Calculated properties

According to DFT (r2SCAN), the (105) surface of Li2Ti3Pd2CuIn3 (I-4m2) (remark: may be polar) has a surface energy of 1.62 J/m2.
At the r²SCAN, from the elastic constants level, tetragonal ordered CdSe<sub>0.5</sub>S<sub>0.5</sub> (P-4m2, #115) shows a longitudinal sound speed of a polycrystal of 3.87 km/s, a shear sound speed of a polycrystal of 1.76 km/s and a Debye temperature from the elastic constants of 194 K.